Computed values

Within r²SCAN, Hf0.5Zr0.5O2 in the tetragonal P42/nmc structure with Cr replacing 6.25% of the cations, charge-balanced by vacancies on 1.56% of the O sites (stress-free, one quasi-random Hf15Zr15Cr2O63 cell) (remark: not checked against measurements; the tetragonal cell is distorted, and is tetragonal only on average) is found to have a direction-averaged optical permittivity of 4.87.
Within r²SCAN, In/Nb co-doped tetragonal ZrO2 (P42/nmc) with 3.12% In and 3.12% Nb on the cation sites (stress-free, one quasi-random Zr30InNbO64 cell) (remark: not checked against measurements) is found to have a direction-averaged optical permittivity of 5.09.
Pca2₁ Hf0.5Zr0.5O2 with 3.12% Ca on cation sites, compensated by vacancies on 1.56% of O sites (stress-free, one quasi-random Zr16Hf15CaO63 cell) was studied in r²SCAN (remark: not checked against measurements), where its direction-averaged optical permittivity equals 4.81.
tetragonal (P42/nmc) ZrO2 with Ca on 3.12% of the cation sites and Mo on 3.12% of the cation sites (stress-free, one quasi-random Zr30CaMoO64 cell) was studied in LDA (remark: not checked against measurements), where its direction-averaged optical permittivity equals 5.62.
Within LDA, tetragonal (P42/nmc) Hf0.5Zr0.5O2 (clamped to the polar phase's (001) plane at -2% biaxial strain, in its own lowest orientation, one quasi-random Hf16Zr16O64 cell) (remark: not checked against measurements) is found to have a direction-averaged optical permittivity of 5.41.
Pca2₁ Hf0.5Zr0.5O2 with 18.8% Gd on cation sites, compensated by vacancies on 4.69% of O sites (stress-free, one quasi-random Hf13Zr13Gd6O61 cell) was studied in HSE (remark: not checked against measurements; the polar phase is strongly distorted; a more distorted form of the stress-free polar phase is lower), where its direction-averaged optical permittivity equals 4.37.
m-phase ZrO2 (P21/c) containing gadolinium at 6.25% and tantalum at 6.25% of all cations (stress-free, one quasi-random Zr28Gd2Ta2O64 cell) was studied in r2SCAN+rVV10 (remark: not checked against measurements), where its direction-averaged optical permittivity equals 4.90.
Within r²SCAN, ZrO2 in the tetragonal P42/nmc structure with Ca replacing 3.12% of the cations, charge-balanced by vacancies on 1.56% of the O sites (clamped to the polar phase's (111) plane at +1% biaxial strain, in its own lowest orientation, one quasi-random Zr31CaO63 cell) (remark: not checked against measurements) is found to have a direction-averaged optical permittivity of 4.99.
Within LDA, ZrO2 in the tetragonal P42/nmc structure with La replacing 12.5% of the cations, charge-balanced by vacancies on 3.12% of the O sites (clamped to the polar phase's (111) plane at +2% biaxial strain, in its own lowest orientation, one quasi-random Zr28La4O62 cell) (remark: not checked against measurements; the tetragonal cell is distorted, and is tetragonal only on average) is found to have a direction-averaged optical permittivity of 5.40.
tetragonal (P42/nmc) HfO2 with Sm on 12.5% of the cation sites and compensating vacancies on 3.12% of the O sites (stress-free, one quasi-random Hf28Sm4O62 cell) was studied in LDA (remark: not checked against measurements; the tetragonal cell is distorted, and is tetragonal only on average; nearer to cubic than to tetragonal), where its direction-averaged optical permittivity equals 5.10.
tetragonal (P42/nmc) HfO2 with Al on 12.5% of the cation sites and compensating vacancies on 3.12% of the O sites, with the dopants filling adjacent cation planes in turn, normal to the polar phase's a axis (stress-free, Hf28Al4O62 cell) was studied in HSE (remark: not checked against measurements; the tetragonal cell is distorted, and is tetragonal only on average; the cell is held, and may deform if free), where its direction-averaged optical permittivity equals 4.24.
vacancy-compensated ZrO2:Sr (space group P42/nmc, 6.25 at.% Sr on a cation basis, 3.12% of O sites empty, dopants successively filling neighboring cation planes ⊥ b of the polar phase) (stress-free, Zr30Sr2O62 cell) was studied in LDA (remark: not checked against measurements), where its direction-averaged optical permittivity equals 5.43.
polar orthorhombic (Pca21) Hf0.5Zr0.5O2 with N on 1.56% of the anion sites and F on 1.56% of the anion sites (stress-free, one quasi-random Hf16Zr16O62NF cell) was studied in r2SCAN+rVV10 (remark: not checked against measurements), where its direction-averaged optical permittivity equals 4.91.
Gd,Ga-codoped polar orthorhombic (Pca2_1) Hf0.5Zr0.5O2 with Gd on 6.25% and Ga on 6.25% of the cation sites and compensating vacancies on 3.12% of the O sites (stress-free, one quasi-random Hf14Zr14Gd2Ga2O62 cell) was studied in GGA-PBEsol (remark: not checked against measurements), where its direction-averaged optical permittivity equals 5.19.
Within r2SCAN+rVV10, Al/V co-doped tetragonal ZrO2 (P42/nmc) with 6.25% Al and 6.25% V on the cation sites (stress-free, one quasi-random Zr28Al2V2O64 cell) (remark: not checked against measurements; the tetragonal cell is distorted, and is tetragonal only on average) is found to have a direction-averaged optical permittivity of 5.04.
Within HSE, ZrO2 in the tetragonal P42/nmc structure with Zn replacing 3.12% of the cations, charge-balanced by vacancies on 1.56% of the O sites (stress-free, one quasi-random Zr31ZnO63 cell) (remark: not checked against measurements) is found to have a direction-averaged optical permittivity of 4.69.
Within r²SCAN, polar orthorhombic (Pca21) ZrO2 with N on 3.12% of the anion sites and compensating vacancies on 1.56% of the O sites (stress-free, Zr32O61N2 cell) (remark: not checked against measurements) is found to have a direction-averaged optical permittivity of 5.12.
Within r2SCAN+rVV10, Al,Y-codoped polar orthorhombic (Pca2_1) Hf0.5Zr0.5O2 with Al on 6.25% and Y on 6.25% of the cation sites and compensating vacancies on 3.12% of the O sites (stress-free, one quasi-random Hf14Zr14Al2Y2O62 cell) (remark: not checked against measurements) is found to have a direction-averaged optical permittivity of 4.73.
Gd,Ce-codoped polar orthorhombic (Pca2_1) Hf0.5Zr0.5O2 with Gd on 6.25% and Ce on 3.12% of the cation sites and compensating vacancies on 1.56% of the O sites (stress-free, one quasi-random Zr15Hf14Gd2CeO63 cell) was studied in r²SCAN (remark: not checked against measurements), where its direction-averaged optical permittivity equals 4.89.
Within HSE, monoclinic (P21/c) ZrO2 with Al on 12.5% of the cation sites and compensating vacancies on 3.12% of the O sites, with the dopants filling adjacent cation planes in turn, normal to the polar phase's b axis (stress-free, Zr28Al4O62 cell) (remark: not checked against measurements) is found to have a direction-averaged optical permittivity of 4.28.
ZrO2 in the tetragonal P42/nmc structure with Pr replacing 6.25% of the cations, charge-balanced by vacancies on 1.56% of the O sites (stress-free, one quasi-random Zr30Pr2O63 cell) was studied in GGA-PBEsol (remark: not checked against measurements), where its direction-averaged optical permittivity equals 5.51.
Within HSE, m-phase ZrO2 (P21/c) containing yttrium at 3.12% and niobium at 3.12% of all cations (stress-free, one quasi-random Zr30YNbO64 cell) (remark: not checked against measurements) is found to have a direction-averaged optical permittivity of 4.53.
Within LDA, ZrO2 in the tetragonal P42/nmc structure with Ba replacing 6.25% of the cations, charge-balanced by vacancies on 3.12% of the O sites (clamped to the polar phase's (111) plane at 0% biaxial strain, in its own lowest orientation, one quasi-random Zr30Ba2O62 cell) (remark: not checked against measurements; the tetragonal cell is distorted, and is tetragonal only on average) is found to have a direction-averaged optical permittivity of 5.47.
tetragonal (P42/nmc) HfO2 with Mn on 3.12% of the cation sites and compensating vacancies on 1.56% of the O sites (stress-free, one quasi-random Hf31MnO63 cell) was studied in r²SCAN (remark: not checked against measurements; the tetragonal cell is distorted, and is tetragonal only on average; the cell is held, and may deform if free), where its direction-averaged optical permittivity equals 4.67.
Within r²SCAN, polar orthorhombic (Pca21) ZrO2 with Sc on 18.8% of the cation sites and compensating vacancies on 4.69% of the O sites (stress-free, one quasi-random Zr26Sc6O61 cell) (remark: not checked against measurements; a more distorted form of the stress-free polar phase is lower) is found to have a direction-averaged optical permittivity of 4.88.
Within HSE, Al,Ga-codoped polar orthorhombic (Pca2_1) ZrO2 with Al on 3.12% and Ga on 3.12% of the cation sites and compensating vacancies on 1.56% of the O sites (stress-free, one quasi-random Zr30AlGaO63 cell) (remark: not checked against measurements) is found to have a direction-averaged optical permittivity of 4.60.
Hf0.5Zr0.5O2 in the tetragonal P42/nmc structure with Sc replacing 12.5% of the cations, charge-balanced by vacancies on 3.12% of the O sites (clamped to the polar phase's (111) plane at -2% biaxial strain, in its own lowest orientation, one quasi-random Hf14Zr14Sc4O62 cell) was studied in r²SCAN (remark: not checked against measurements; the tetragonal cell is distorted, and is tetragonal only on average), where its direction-averaged optical permittivity equals 4.80.
the P21/c monoclinic phase of HfO2 with Ga dopants at 18.8% of cation sites and charge-neutralizing O vacancies at 4.69% of sites (stress-free, one quasi-random Hf26Ga6O61 cell) was studied in GGA-PBEsol (remark: not checked against measurements), where its direction-averaged optical permittivity equals 4.76.
tetragonal (P42/nmc) ZrO2 with Sn on 37.5% of the cation sites (stress-free, one quasi-random Zr20Sn12O64 cell) was studied in LDA (remark: not checked against measurements), where its direction-averaged optical permittivity equals 5.29.
HfO2 in the tetragonal P42/nmc structure with In replacing 6.25% of the cations, charge-balanced by vacancies on 1.56% of the O sites (stress-free, one quasi-random Hf30In2O63 cell) was studied in r²SCAN (remark: not checked against measurements; the tetragonal cell is distorted, and is tetragonal only on average), where its direction-averaged optical permittivity equals 4.67.
tetragonal (P42/nmc) ZrO2 with uncompensated vacancies on 3.12% of the O sites (clamped to the polar phase's (001) plane at -2% biaxial strain, in its own lowest orientation, Zr32O62 cell) was studied in LDA (remark: not checked against measurements), where its direction-averaged optical permittivity equals 6.28.
tetragonal (P42/nmc) ZrO2 co-doped with Al on 6.25% and Gd on 6.25% of the cation sites, with compensating vacancies on 3.12% of the O sites (stress-free, one quasi-random Zr28Al2Gd2O62 cell) was studied in GGA-PBEsol (remark: not checked against measurements), where its direction-averaged optical permittivity equals 5.37.